Calculated properties

crystal, space group, functional, remark, result, experimental value
ordered MgTe0.25S0.25Se0.5, I-42m, PBEsol, -, mean electronic relative permittivity 4.890; long-wavelength refractive index (mean over directions) 2.211; birefringence (extraordinary less ordinary index) 0.007, -
ordered Mg0.5Cd0.25Zn0.25O, Pm, PBEsol, doubtful, mean electronic relative permittivity 4.262; long-wavelength refractive index (mean over directions) 2.064, -
ScYO3, Cm, r²SCAN, -, mean electronic relative permittivity 4.046; long-wavelength refractive index (mean over directions) 2.011, -
ordered In0.5Al0.25Ga0.25P0.75As0.25, Pmm2, PBE, doubtful, mean electronic relative permittivity 10.98; long-wavelength refractive index (mean over directions) 3.313, -
ZrSi2GeO8, P2/m, PBEsol, -, mean electronic relative permittivity 4.363, -
Si2N2O, Imm2, PBE, -, mean electronic relative permittivity 3.342; long-wavelength refractive index (mean over directions) 1.828, "Si2N2O (sinoite, Cmc21): refractive index 1.855 (at 589 nm, middle principal value)"
HYO2, Pmn21, PBE, -, mean electronic relative permittivity 3.607; long-wavelength refractive index (mean over directions) 1.899, -
Cu3TaSeS3, R3m, PBE, -, mean electronic relative permittivity 6.200; long-wavelength refractive index (mean over directions) 2.490, -
ordered SrZr0.5Ti0.5O3, I4/m, PBEsol, -, mean electronic relative permittivity 5.389; long-wavelength refractive index (mean over directions) 2.321; birefringence (extraordinary less ordinary index) 0.019, -
SeO3, C2/m, PBE+D3(BJ), -, mean electronic relative permittivity 4.116; long-wavelength refractive index (mean over directions) 2.029, -
NaSbSSe, R3m, PBE, doubtful, mean electronic relative permittivity 10.60; long-wavelength refractive index (mean over directions) 3.256, -
K2NaAlH6, Fm-3m, PBEsol, -, mean electronic relative permittivity 3.359; long-wavelength refractive index (mean over directions) 1.833; birefringence (extraordinary less ordinary index) 0.000, -
ordered Sn0.25Ge0.75S2, I-42m, PBE+D3(BJ), doubtful, mean electronic relative permittivity 6.546; long-wavelength refractive index (mean over directions) 2.558, -
Ac4O4Br3Cl, I4mm, PBEsol, -, mean electronic relative permittivity 4.457; long-wavelength refractive index (mean over directions) 2.111; birefringence (extraordinary less ordinary index) -0.030, -
NaTaO3, R3c, PBEsol, -, mean electronic relative permittivity 5.274; long-wavelength refractive index (mean over directions) 2.297; birefringence (extraordinary less ordinary index) 0.016, -
NbPO5, P4/nmm, PBE, -, mean electronic relative permittivity 3.983, -
nordenskiöldine (CaB2SnO6), -, PBEsol, -, mean electronic relative permittivity 3.326; long-wavelength refractive index (mean over directions) 1.824; birefringence (extraordinary less ordinary index) -0.145, "refractive index 1.66 (nordenskiöldine, at 589 nm, along c), size of the birefringence 0.118 (nordenskioldine)"
IrSbS, Pmn21, PW91, doubtful, mean electronic relative permittivity 15.78; long-wavelength refractive index (mean over directions) 3.973, -
Th4O4SeS3, I4mm, PBEsol, doubtful, mean electronic relative permittivity 7.823; long-wavelength refractive index (mean over directions) 2.797, -
tetragonal TlInTe2, I4/mcm, PBE, doubtful, mean electronic relative permittivity 12.49; long-wavelength refractive index (mean over directions) 3.534, -
Na3LiBr2Cl2, Cmm2, PBE, -, mean electronic relative permittivity 2.290; long-wavelength refractive index (mean over directions) 1.513, -
tetragonal BaTiO3, P4mm, PBEsol, -, mean electronic relative permittivity 6.201; long-wavelength refractive index (mean over directions) 2.490, "electronic permittivity 5.76 (square of refractive index), refractive index 2.3 (tetragonal, mean index)"
Ti3GeO8, P3m1, PBEsol, -, mean electronic relative permittivity 2.926, -
ordered ZnSi0.5Ge0.5N2, P21, PBE, -, mean electronic relative permittivity 5.394; long-wavelength refractive index (mean over directions) 2.323, -